- Ag migration along the Ti-terminated Ir(111)/TiN(111) coincidence interface, near-coincidence 16:13 cell, rotated through 13.9°, TiN layer under 0.8% and 0.8% in-plane strain: RPBE (remark: the same calculation in r2SCAN missed its lab check; an idealized interface; metastable, as the host can rebuild around the defect) activation energy for diffusion along [-101] (including any defect formation energy) 3.42 eV, activation energy for diffusion along [1-21] (including any defect formation energy) 3.42 eV, activation energy in the easiest direction minus the bulk value -0.36 eV, minimum Q_gb plus segregation energy, relative to lattice diffusion -0.74 eV
- first transition state in the aqueous cleavage of the Si-C bond of SiF3-CH2Si(OH)3 (a cluster model of SiC or SiCO) by OH⁻, 3 further explicit waters, etchant at 1 mol/L, associative path; at this point: 2 Si-O bonds form and H transfer: B3LYP-D4/C-PCM Si–C distance to the leaving group 1.873 angstrom, magnitude of the unstable-mode frequency 101 cm^-1
- aqueous cleavage of the Si-O bond of Si(OH)3-OB(OH)2 (a cluster model of borosilicate glass) by F⁻ with NH4⁺, extra explicit H2O: 3, etchant: 1 mol/L, preassociated, mechanism: associative: ωB97M-V/C-PCM//B3LYP-D4 (remark: this method missed its lab check) effective activation Gibbs energy at 25 °C (maximum rise above the lowest preceding minimum, reactants included) 48.4 kJ/mol, lg(k/s⁻¹) per bond from Eyring theory at 25 °C and c(preassociated etchant) = 1 mol/L 4.3
- monoclinic ZrO2 (P2_1/c), substitutional C on the O site paired with substitutional N on the O site, charge +3, at a 3-fold site of O, C1 symmetry, local vibrational mode: the only one, mainly a stretch of N-C: RPBE at r2SCAN's lattice (remark: its lab check passed, but had no case like this) harm. freq. 2017 cm^-1
- tetragonal rutile SnO2, substitutional Zn on the Sn site, charge +1, spin 3/2, about Cs symmetry, nucleus: O with 2 Sn at 2.18 to 2.19 Å and 1 Zn at 2.28 Å, 2.88 Å from the atom with the most spin: PBEsol on HSE06 geometries (remark: a lower, rearranged state exists; not a gapped ground state in this method) isotropic ¹⁷O hyperfine constant A_iso -8.15 MHz, axial component of the ¹⁷O hyperfine tensor, (A∥ − A_iso)/2 -25.3 MHz, ¹⁷O C_Q -5.56 MHz, local spin population from Voronoi analysis 0.625 electrons
- [Mn(SO4)2(H2O)4]²⁻ dissolved in water, octahedral, sextet, ligand bound by 2 sulfuryl O; ligand, in any protonation state: sulfate: ωB97M-V/SMD//B3LYP-D4 with no outer waters E_HOMO -8.920 eV, LUMO energy level (E_LUMO, potentially a diffuse state) 0.696 eV, implicit solvation energy -856.0 kJ/mol, electric dipole moment μ (centre-of-mass origin) 18.61 D
- polar orthorhombic (Pca21) Hf0.5Zr0.5O2 with Mg on 6.25% of the cation sites and compensating vacancies on 3.12% of the O sites, (001) film at 0% biaxial strain, one quasi-random Hf15Zr15Mg2O62 cell, uniform polarization reversal with oxygen crossing the cation planes, through Pbcm: HSE06 on r2SCAN+rVV10 geometries theoretical bandgap (at the transition state) 4.90 eV
- 4H-SiC (P6_3mc), substitutional Mg on the Si site paired with substitutional Ti on the Si site, on two quasi-cubic Si lattice sites, total spin moment 2 μB in the 0 charge state and 1 μB in the -1 charge state: HISS (remark: the spin is unsure; from an extrapolated curve; such barriers missed their lab check, and real ones can be far lower) ΔE_b for hole capture, q = -1 (classical, from potential energy curves along the configuration coordinate) 0.17 eV
- the reaction CH2CNH* → CH2CN* + H* on Al-terminated NiAl(100): rev-vdW-DF2 stretched N-H bond length in the TS geometry (bond breaking) 1.61 angstrom, absolute value of the transition-state imaginary frequency, frozen slab 1086 cm^-1, net charge on the adsorbate at the saddle point (Bader partitioning) -2.22 e, ZPE correction to E_a,fwd -0.20 eV
- a-InGaZnO (In:Ga:Zn = 2:1:3), O atom (bonded to 2 In and 2 Zn; to 1 In and 2 Zn without the defect; 2.99 Å from the defect) at an O vacancy (charge 0; the missing O was bonded to 1 In and 3 Zn; nearest metals In at 1.4 Å, Zn at 1.9 Å, Zn at 2.0 Å, Zn at 2.2 Å and Zn at 3.2 Å): HSE06 on r2SCAN geometries (remark: such values missed their lab check; a learned potential made the glass) C_Q(¹⁷O) 4.64 MHz
- a-InGaZnO (In:Ga:Zn = 1:2:1), O atom (bonded to 1 In and 2 Ga; 2.78 Å from the defect) at interstitial H (charge +1; as a hydroxyl; nearest metals Zn at 2.2 Å, Zn at 2.6 Å, Ga at 2.7 Å, Ga at 2.8 Å and In at 2.9 Å): LAK on r2SCAN geometries (remark: such values missed their lab check; a learned potential made the glass) C_Q(¹⁷O) 4.94 MHz
- amorphous phase of InGaZnO4, reaction Zn-O + NH3 → Zn-NH2 + H-O of one molecule with one Zn-O bond, typical site, 1.97 Å Zn–O bond between the attacked Zn (bonded to 5 O) and the leaving O (bonded to 1 Ga, 1 Zn and 1 In, at 99° and 126° to the bond): r2SCAN+rVV10 (remark: barely checked against measurements; a learned potential made the glass; other bonds change too; probably about 0.2 eV too low, to judge by coupled cluster on molecules; the search is unsure in glasses with a metal; includes the molecule's move from another atom, where it may react more easily; the attacked bond doesn't fully break) activation energy relative to the molecule's lowest-energy state next to the bond 1.25 eV
- amorphous ternary oxide containing gallium and zinc in a mole ratio of 1 to 1, O atom (bonded to 2 Ga and 1 Zn; 3.74 Å from the defect) at interstitial H (charge -1; as a hydroxyl; nearest metals Zn at 2.4 Å, Zn at 2.4 Å, Zn at 2.6 Å, Zn at 2.7 Å and Zn at 3.2 Å): LAK on r2SCAN geometries (remark: such values missed their lab check; a learned potential made the glass; metals trap two of the electrons; includes a lasting rearrangement of the glass) C_Q(¹⁷O) 4.59 MHz
- near-interface oxygen interstitial in a-HfO2/ML-WSe2, 0.2 Å into the monolayer WSe2 from interface 1, bonded to 1 Hf + 1 Se at charge 0, bonded to 3 Hf at charge -2: r2SCAN+rVV10 (remark: one site in one model; the defect moves or rebonds away from this site; its depth differs with its charge; the same calculation in HSE06 missed its lab check) effective correlation energy U_eff at charge state -1 -2.47 eV
- monoclinic HfO2 (P2_1/c), substitutional Mg on the Hf site paired with the O vacancy, 3-coordinate O site, mean O–Hf bond length 2.08 Å, spin-only moments 0 μB (charge +2) and 1 μB (charge +1): DFT (r2SCAN) (remark: one charge is never the lowest (negative U); one vibration describes it poorly; such values missed their lab check) effective vibrational energy ħΩ of the charge +2 state along the +2/+1 configuration coordinate 67 meV, Huang–Rhys factor S for relaxation in charge state +1 from the geometry of charge state +2 130, effective vibrational energy ħΩ of the charge +1 state along the +2/+1 configuration coordinate 28 meV
- amorphous In-Ga oxide (In:Ga = 1:5), In atom (bonded to 6 O; 3.96 Å from the defect) at an O vacancy (charge 0; the missing O was bonded to 3 Ga; nearest metals Ga at 1.9 Å, Ga at 2.2 Å, Ga at 2.4 Å, Ga at 2.6 Å and Ga at 3.9 Å): LAK on r2SCAN geometries (remark: such values missed their lab check, which had only other elements; a learned potential made the glass) ¹¹⁵In NMR quadrupolar coupling parameter C_Q -196 MHz